Calculated properties

Li2CuF5 [#15] was studied in r2SCAN shifted to the HSE06 gap, where its direct optical absorption onset E_onset at 1 μm⁻¹ equals 3.80 eV, its theoretical E_onset − Eg equals 0.06 eV, its direct optical absorption onset E_onset at 10 μm⁻¹ equals 4.28 eV, its direct-transition absorption coefficient α(589 nm) equals 0.00 per μm and its photovoltaic efficiency limit of a 0.5 μm film from direct optical transitions equals 0.2 %.
Ca11SnSb9 [Iba2] was studied in r2SCAN+rVV10, where its average Bader volume of Ca equals 15.4 Å^3, its average Bader volume of Sn equals 30.1 Å^3 and its average Bader volume of Sb equals 46.9 Å^3.
Within r²SCAN, K2BiHgO4 [#5] is found to have a dNN(Bi–O) of 2.11 Å, a dNN(Hg–O) of 2.14 Å and a dNN(K–O) of 2.71 Å.
HgSc2S4 [#227] was studied in r²SCAN, where its V/N equals 22 Å3/atom.
Within r2SCAN+U+rVV10, Na3Tl3VBr8 [#166] is found to have an average spin moment per V atom including induced moments of 3 Bohr magnetons.
Within r²SCAN, La2Co2Te [#194] is found to have an average interband ε₂ between 800 and 2500 nm of 11.
Sc12NbC7 [#148] was studied in r²SCAN, where its mean atoms-in-molecules (AIM) charge on Nb equals 1.82 e and its mean atoms-in-molecules (AIM) charge on C equals -2.24 e.
Within r²SCAN, V4Ru5Zn [#123] is found to have a dNN(V–Ru) of 2.49 Å and a dNN(Ru–Zn) of 2.65 Å.